Computed values

| crystal | space group | case | functional | remark | largest atomic spin magnetic moment [μ_B] |
|---|---|---|---|---|---|
| MnBiSe$_{2}$Br (001) surface | Pnma, no. 62 | film thickness 12.7 Å | DFT-r2SCAN | not the ground state | 4.539 |
| Ta$_{2}$TiO$_{6}$ (001) surface | P4$_{2}$/mnm, no. 136 | film thickness 4.4 Å | r2SCAN+rVV10 | - | 0.000 |
| HfNbV$_{2}$O$_{8}$ | Cm, no. 8 | - | DFT-HSE06 | - | 1.425 |
| CsCaMnCl$_{6}$ | C2, no. 5 | - | EV93 | - | 3.743 |